First-principles data

r²SCAN+rVV10 run on Fm-3m ThP(100) on F-43m AlP(110) (remark: this method failed a lab check: work of separation) finished: work of separation W_sep = 0.99 J m-2
r²SCAN+rVV10 run on P-62m Pd2Si(0001) on P-6m2 TaN(11-20) finished: work of separation W_sep = 3.34 J m-2, minimum interfacial distance = 1.76 Å, contact potential difference Φ(Pd₂Si) − Φ(TaN) = 0.03 eV
r²SCAN with HSE06 band edges run on crystalline Pd in contact with amorphous HfSiO₄, with 7 interfacial O atoms per nm² (remark: a learned potential made the glass; doubtful) finished: hole Schottky barrier = 1.956 eV
r²SCAN+rVV10 run on ScAlN₂(100) deposited on Au(111) (remark: this method missed its lab check) finished: out-of-plane static permittivity of the film's bulk crystal = 10.5, optical dielectric constant of the film's bulk crystal along the film normal = 5.41
r²SCAN+rVV10 with HSE06 band edges run on GaP(110)/Ba₂ZnBi₂(011) interface finished: valence band offset (GaP relative to Ba₂ZnBi₂) = -1.60 eV, conduction band offset (GaP relative to Ba₂ZnBi₂) = 0.58 eV
r2SCAN run on interface between Ga and BeTe(110) finished: areal energy density of the interface = 0.55 J m-2
r²SCAN+rVV10 run on P63/mmc Cr2AlC(0001) on F-43m CdSe(110) (remark: this method failed a lab check: work of separation) finished: work of separation W_sep = 2.44 J m-2
r²SCAN+rVV10 run on Ti₂AlC(0001) deposited on BeO(101̄0) (remark: this method failed a lab check: work of separation) finished: work of separation W_sep = 1.73 J m-2
r²SCAN+rVV10 with HSE06 band edges run on Nb₃Si(100)/Na₃Sb(101̄1) (remark: this method failed a lab check: a barrier's change between two metals on one substrate) finished: electron Schottky barrier = -0.35 eV, hole Schottky barrier = 1.24 eV
HSE06+SOC run on InGaSb (In fraction 0.375)–AlGaSb (Al fraction 0.875) heterointerface, pseudomorphic on Al₀.₈₇₅Ga₀.₁₂₅Sb(001) finished: conduction band offset (Al₀.₈₇₅Ga₀.₁₂₅Sb relative to In₀.₃₇₅Ga₀.₆₂₅Sb) = 0.658 eV, valence band offset (In₀.₃₇₅Ga₀.₆₂₅Sb relative to Al₀.₈₇₅Ga₀.₁₂₅Sb) = 0.503 eV, calculated band gap of In₀.₃₇₅Ga₀.₆₂₅Sb = 0.309 eV, calculated band gap of Al₀.₈₇₅Ga₀.₁₂₅Sb = 1.470 eV
HSE06+SOC run on MgS–ZnCdSe (Zn fraction 0.9375) heterointerface, pseudomorphic on GaAs(001) finished: conduction band offset (Zn₀.₉₃₇₅Cd₀.₀₆₂₅Se relative to MgS) = -0.631 eV, valence band offset (MgS relative to Zn₀.₉₃₇₅Cd₀.₀₆₂₅Se) = -1.673 eV, calculated band gap of MgS = 4.534 eV, calculated band gap of Zn₀.₉₃₇₅Cd₀.₀₆₂₅Se = 2.230 eV
r2SCAN run on ZrH on GaN(000-1) finished: areal energy density of the interface = -0.22 J m-2
r²SCAN+rVV10 run on Sn(100) on HfGeO4(001) (scheelite structure) (remark: this method failed a lab check: a work of adhesion's change between two substrates) finished: work of separation W_sep = 0.38 J m-2, metal–substrate work of adhesion Wa (not exceeding 2σ_metal) = 0.38 J m-2, Young's contact angle = 111 °
HSE06+SOC run on In0.0625Al0.75Ga0.1875N/AlN on Al0.25Ga0.75N(0001) (remark: this method failed a lab check: barrier for holes) finished: valence band offset (In₀.₀₆₂₅Al₀.₇₅Ga₀.₁₈₇₅N relative to AlN) = 0.110 eV
r²SCAN+rVV10 run on PdCoO₂(011̄2) deposited on tetragonal BaTiO₃(110) finished: minimum interfacial distance = 1.88 Å, potential step due to the interface dipole = 1.28 eV
r2SCAN run on largely disordered Ti₃Pb in contact with amorphous HfO₂ (remark: a learned potential made the glass) finished: work function Φ of the detached electrode = 3.656 eV, work of separation W_sep without relaxation = 3.259 J m-2
r²SCAN+rVV10 run on ZnSe(110) deposited on CuGaO₂(011̄2) finished: work of separation W_sep = 0.47 J m-2, minimum interfacial distance = 2.10 Å, potential step due to the interface dipole = 0.29 eV
r2SCAN run on interface between La₅Si₃ and Si(111), with interfacial H finished: areal energy density of the interface = -0.16 J m-2
r²SCAN+rVV10 with HSE06 band edges run on hexagonal CuI(112̄0)/AgYTe₂(001) interface finished: valence band offset (CuI relative to AgYTe₂) = -0.36 eV, conduction band offset (CuI relative to AgYTe₂) = 0.80 eV
r²SCAN+rVV10 run on Sc₂Te₃(001) deposited on AlF₃(101̄4) finished: work of separation W_sep = 0.83 J m-2, minimum interfacial distance = 2.14 Å, potential step due to the interface dipole = -1.47 eV
r²SCAN+rVV10 run on P63/mmc Ti3Al(0001) on Pmc21 ScAlN2(100) [wurtzite (11-20)] finished: minimum interfacial distance = 2.21 Å, potential step due to the interface dipole = 0.39 eV
r²SCAN+rVV10 run on VN(100) deposited on Sb₂Te₃(0001) finished: minimum interfacial distance = 3.03 Å, potential step due to the interface dipole = -0.60 eV
r2SCAN run on Si₀.₅Ge₀.₅/Si(110) heterojunction with Al on an interfacial Ge or Si site, at a coverage of 1.19 × 10¹⁴ atoms cm⁻² (remark: the alloy is an ordered stand-in) finished: ΔE_seg (bulk Si → interface) = -0.30 eV, dopant energy at the interface relative to that in bulk Si₀.₅Ge₀.₅ = 0.04 eV, partitioning energy (bulk Si₀.₅Ge₀.₅ minus bulk Si) = -0.34 eV
r²SCAN+rVV10 run on Nb(110)/CeO₂(110) (fluorite type) interface finished: interface distance d_int = 1.31 Å